crystal	case	method	density [g/cm³]	mean distance to the nearest neighbour [Å]	shortest distance from Ga to its first shell of neighbours [Å]	longest distance from Ga to its first shell of neighbours [Å]	strain normal to the (001) plane [%]
full-Heusler Ga$_2$IrLi	-1.5% biaxial strain in the (001) plane	DFT (r2SCAN)	10.29	2.609	2.609	2.609	2.691